First-principles data

monoclinic C2 Mo1 N4 Ru1 Ta4 (space group Cm, monoclinic)
functional: LDA
density of states within about 0.4 eV of the Fermi level: 0.432 states/eV per atom